Computed values

Crystal & Case & Theory & Remark & Result \\
\hline
(001)-oriented anatase TiO2 after surface hydroxylation (4.7 × 10¹⁴ terminal OH groups/cm²) & N atom (in C2H8NOTi; bonded to H, 2 C and Ti; donating an H bond to O) of the adsorbed product of the step (O)2Ti(NMe2)2* + H2O → (O)2Ti(NMe2)(OH)* + HNMe2 (earlier: Ti(NMe2)4 binds at O-H and loses NMe2 as HNMe2, then the grafted group loses NMe2 as HNMe2 to another O-H), coverage 0.78 per nm² & HSE06 ΔSCF on r2SCAN+rVV10 geometries & not checked against measurements; the real surface's full reconstruction is left out; one NMe2 had taken a further hydrogen beforehand, which the equation doesn't show; the product may have lower forms & N 1s CLS vs. N bonded to 2 C and Ti in gaseous tetrakis(dimethylamido)titanium(IV) 3.32 eV \\
SiO2(101) (α-cristobalite, single SiOH: 4.9 nm⁻²) & N atom (in C2H7Cl2HfN2; bonded to N, 2 C and Hf) of the adsorbed product of the step O-HfCl3* + Me2NNH2 → O-HfCl2(NHNMe2)* + HCl (earlier: HfCl4 binds at O-H and loses Cl as HCl), coverage 0.61 per nm² & r2SCAN ΔSCF on r2SCAN+rVV10 geometries & not checked against measurements; the product may have lower forms & core-level N 1s binding-energy shift (relative to N bonded to N and 2 C in gaseous Me2NNH2) 0.44 eV; initial-state part of the N 1s shift (relative to N bonded to N and 2 C in gaseous Me2NNH2) 1.72 eV; final-state (screening) part of the N 1s shift (relative to N bonded to N and 2 C in gaseous Me2NNH2) -1.28 eV \\